First-principles data

* Mo(111) with adsorbed C6H6: rev-vdW-DF2 (remark: this method missed its lab check on binding energies) harmonic free energy of adsorption at 10 Pa (200 °C) -0.82 eV, harmonic free energy of adsorption at 10 Pa (300 °C) -0.56 eV, harmonic free energy of adsorption at 10 Pa (400 °C) -0.31 eV
* PhEt adsorbed on Ru(10-11), PhEt: ethylbenzene: rev-vdW-DF2 (remark: this method missed its lab check on binding energies) harmonic free energy of adsorption at 10 Pa (200 °C) -1.45 eV, harmonic free energy of adsorption at 10 Pa (300 °C) -1.14 eV, harmonic free energy of adsorption at 10 Pa (400 °C) -0.85 eV
* adsorbed Al(CH3)3 on Al/Ir-terminated IrAl(110): r2SCAN+rVV10//rev-vdW-DF2 (remark: the same calculation in rev-vdW-DF2 missed its lab check on binding energies; a bond is so stretched that an adsorbate may be little more than its pieces; some starts fell apart, so it may be short-lived) harmonic free energy of adsorption at 10 Pa (200 °C) -0.72 eV, harmonic free energy of adsorption at 10 Pa (300 °C) -0.46 eV, harmonic free energy of adsorption at 10 Pa (400 °C) -0.19 eV
* W(110) with adsorbed SiBr(CH3)3: rev-vdW-DF2 (remark: this method missed its lab check on binding energies) harmonic free energy of adsorption at 10 Pa (200 °C) 0.43 eV, harmonic free energy of adsorption at 10 Pa (300 °C) 0.67 eV, harmonic free energy of adsorption at 10 Pa (400 °C) 0.90 eV
* O2 adsorbate on RuAl(100), Al-terminated: rev-vdW-DF2 (remark: this method missed its lab check on binding energies) harmonic free energy of adsorption at 10 Pa (200 °C) -2.26 eV, harmonic free energy of adsorption at 10 Pa (300 °C) -2.02 eV, harmonic free energy of adsorption at 10 Pa (400 °C) -1.79 eV
* SiBr3Cl(ads) on Si-terminated MoSi2(112), tetragonal phase: optB88-vdW//rev-vdW-DF2 (remark: the same calculation in rev-vdW-DF2 missed its lab check on binding energies) harmonic free energy of adsorption at 10 Pa (200 °C) 0.67 eV, harmonic free energy of adsorption at 10 Pa (300 °C) 0.93 eV, harmonic free energy of adsorption at 10 Pa (400 °C) 1.18 eV
* Ir(111) with adsorbed IrF5: rev-vdW-DF2 (remark: this method missed its lab check on binding energies) harmonic free energy of adsorption at 10 Pa (200 °C) -2.20 eV, harmonic free energy of adsorption at 10 Pa (300 °C) -1.90 eV, harmonic free energy of adsorption at 10 Pa (400 °C) -1.61 eV
* Rh(EtCp)(chd) adsorbed on Rh(211), chd: 1,3-cyclohexadiene: r2SCAN+rVV10//rev-vdW-DF2 (remark: the same calculation in rev-vdW-DF2 missed its lab check on binding energies; the slab's lower magnetic state isn't used) harmonic free energy of adsorption at 10 Pa (200 °C) -2.91 eV, harmonic free energy of adsorption at 10 Pa (300 °C) -2.60 eV, harmonic free energy of adsorption at 10 Pa (400 °C) -2.30 eV
* SiF4 adsorbate on CoSi2(111), Si-terminated: rev-vdW-DF2 (remark: this method missed its lab check on binding energies) harmonic free energy of adsorption at 10 Pa (200 °C) 0.87 eV, harmonic free energy of adsorption at 10 Pa (300 °C) 1.08 eV, harmonic free energy of adsorption at 10 Pa (400 °C) 1.28 eV
* CH3NCH2(ads) on Si-terminated WSi2(112), tetragonal phase: r2SCAN+rVV10//rev-vdW-DF2 (remark: the same calculation in rev-vdW-DF2 missed its lab check on binding energies; the surface itself rearranges) harmonic free energy of adsorption at 10 Pa (200 °C) -0.50 eV, harmonic free energy of adsorption at 10 Pa (300 °C) -0.23 eV, harmonic free energy of adsorption at 10 Pa (400 °C) 0.04 eV
* SiH2I2 on Ni-terminated δ-Ni2Si(100), axes b < a < c: r2SCAN+rVV10//rev-vdW-DF2 (remark: the same calculation in rev-vdW-DF2 missed its lab check on binding energies; an adsorbate has partly split; some starts fell apart, so it may be short-lived) harmonic free energy of adsorption at 10 Pa (200 °C) -1.51 eV, harmonic free energy of adsorption at 10 Pa (300 °C) -1.23 eV, harmonic free energy of adsorption at 10 Pa (400 °C) -0.96 eV
* CH3CHCH2(ads) on IrSi(011) (b < a < c setting) with outermost Si layer: rev-vdW-DF2 (remark: this method missed its lab check on binding energies) harmonic free energy of adsorption at 10 Pa (200 °C) 0.21 eV, harmonic free energy of adsorption at 10 Pa (300 °C) 0.48 eV, harmonic free energy of adsorption at 10 Pa (400 °C) 0.76 eV
* SiBr3N(CH3)2 adsorbate on NbSi2(10-12), Si-terminated: rev-vdW-DF2 (remark: this method missed its lab check on binding energies) harmonic free energy of adsorption at 10 Pa (200 °C) 0.66 eV, harmonic free energy of adsorption at 10 Pa (300 °C) 0.94 eV, harmonic free energy of adsorption at 10 Pa (400 °C) 1.23 eV
* Si-terminated HfSi(210) slab with H2O adsorbed (bulk axes b < c < a): rev-vdW-DF2 (remark: this method missed its lab check on binding energies) harmonic free energy of adsorption at 10 Pa (200 °C) 0.13 eV, harmonic free energy of adsorption at 10 Pa (300 °C) 0.35 eV, harmonic free energy of adsorption at 10 Pa (400 °C) 0.56 eV
* CH3CCH on the Si-terminated C49-TiSi2(021) surface (a < c < b): RPBE//rev-vdW-DF2 (remark: the same calculation in rev-vdW-DF2 missed its lab check on binding energies) harmonic free energy of adsorption at 10 Pa (200 °C) -0.04 eV, harmonic free energy of adsorption at 10 Pa (300 °C) 0.24 eV, harmonic free energy of adsorption at 10 Pa (400 °C) 0.51 eV
* Al(C2H5)2Cp adsorbed on Al-terminated θ-CuAl2(001): optB88-vdW//rev-vdW-DF2 (remark: the same calculation in rev-vdW-DF2 missed its lab check on binding energies) harmonic free energy of adsorption at 10 Pa (200 °C) 0.39 eV, harmonic free energy of adsorption at 10 Pa (300 °C) 0.72 eV, harmonic free energy of adsorption at 10 Pa (400 °C) 1.05 eV
* adsorbed CH4 on Al/Ni-terminated NiAl(110): optB88-vdW//rev-vdW-DF2 (remark: the same calculation in rev-vdW-DF2 missed its lab check on binding energies) harmonic free energy of adsorption at 10 Pa (200 °C) 0.66 eV, harmonic free energy of adsorption at 10 Pa (300 °C) 0.81 eV, harmonic free energy of adsorption at 10 Pa (400 °C) 0.96 eV
* adsorbed CHCNH2 on Ni/Si-terminated NiSi(111): rev-vdW-DF2 (remark: this method missed its lab check on binding energies) harmonic free energy of adsorption at 10 Pa (200 °C) -1.77 eV, harmonic free energy of adsorption at 10 Pa (300 °C) -1.49 eV, harmonic free energy of adsorption at 10 Pa (400 °C) -1.20 eV
* cyclo[CH(SiH3)CHCHCHCH] adsorbed on Si-terminated PtSi(011) (axes b < a < c): RPBE//rev-vdW-DF2 (remark: the same calculation in rev-vdW-DF2 missed its lab check on binding energies) harmonic free energy of adsorption at 10 Pa (200 °C) 0.49 eV, harmonic free energy of adsorption at 10 Pa (300 °C) 0.78 eV, harmonic free energy of adsorption at 10 Pa (400 °C) 1.06 eV
* adsorbed CH3C(CH2)CH3 on Al/Sc-terminated Al3Sc(111): optB88-vdW//rev-vdW-DF2 (remark: the same calculation in rev-vdW-DF2 missed its lab check on binding energies) harmonic free energy of adsorption at 10 Pa (200 °C) 0.49 eV, harmonic free energy of adsorption at 10 Pa (300 °C) 0.72 eV, harmonic free energy of adsorption at 10 Pa (400 °C) 0.95 eV
* AlF3 adsorbate on Al3Ta(110), Al-terminated: RPBE//rev-vdW-DF2 (remark: the same calculation in rev-vdW-DF2 missed its lab check on binding energies) harmonic free energy of adsorption at 10 Pa (200 °C) -0.54 eV, harmonic free energy of adsorption at 10 Pa (300 °C) -0.28 eV, harmonic free energy of adsorption at 10 Pa (400 °C) -0.03 eV
* Al(CH3CH(CH2)CH3)2F on Al-terminated Al3Ti(110): optB88-vdW//rev-vdW-DF2 (remark: the same calculation in rev-vdW-DF2 missed its lab check on binding energies; some starts fell apart, so it may be short-lived) harmonic free energy of adsorption at 10 Pa (200 °C) -0.18 eV, harmonic free energy of adsorption at 10 Pa (300 °C) 0.12 eV, harmonic free energy of adsorption at 10 Pa (400 °C) 0.42 eV
* Cu(hfac)(cod) adsorbed on Cu(111), cod: 1,5-cyclooctadiene, hfac: hexafluoroacetylacetonate: rev-vdW-DF2 (remark: this method missed its lab check on binding energies; some starts fell apart, so it may be short-lived) harmonic free energy of adsorption at 10 Pa (200 °C) 0.37 eV, harmonic free energy of adsorption at 10 Pa (300 °C) 0.66 eV, harmonic free energy of adsorption at 10 Pa (400 °C) 0.94 eV